A neutral iridium monovacancy (VIr) (11-fold site) in Zr2Ir3In2 [R-3m] (28-atom host supercell, chemical potentials taken from the elemental phases) was studied in HSE06 (remark: doubtful: it includes the strain energy of another functional's geometry), where its defect formation energy equals 2.42 eV. K3ScH6 [C2/m] was studied in HSE06, where its calculated band-gap energy equals 4.24 eV. Ga3Al3P4Sb2 [Cm] was studied in mBJ, where its calculated maximum bandgap in the neighbourhood of the Fermi energy equals 1.436 eV and its calculated energy of the lowest unoccupied state relative to the highest occupied state equals 1.436 eV. Within r2SCAN, the (100) surface of CuTa2O6 [P-1] (3.6 Å film) (remark: not the ground state) is found to have an EA of 5.17 eV. Within r2SCAN, Pt5PbP [P4/mmm] is found to have a DOS near EF (about ±0.4 eV) of 0.350 states/eV per atom. A neutral potassium monovacancy (VK) (next to 4 F and 2 H) in K3H2F [I4/mmm] (supercell size: 30 atoms) was studied in r2SCAN, where its avg. 1NN radial relaxation around the defect (+ outward, − inward) equals 0.261 Å and its maximum host-atom displacement equals 0.287 Å. YHOSe(100) [P2_1/m] (15.4 Å thick) was studied in r²SCAN+D3(BJ)-ATM, where its calculated min. direct gap equals 3.033 eV. Within HSE06, Ge substituting for As (next to 1 Al and 3 Ga) in GaAl5As3Sb3 [P3m1] (1 in 12) is found to have a ΔE_sub of 1.54 eV.